With r2SCAN meta-GGA, we obtain for interstitial H near the interface of monoclinic HfO2(001) on amorphous SiO2 (0.5 Å into the amorphous SiO2 from interface 1, bonded to 1 O at charge +1, bonded to 2 Hf at charge -1) (remark: one site in one model; one charge is only metastable; the H stays a proton, with its electrons on the stack's own atoms; the same calculation in HSE06 missed its lab check) a CTL (+1/0) relative to the m-HfO2 VBM of 5.19 eV.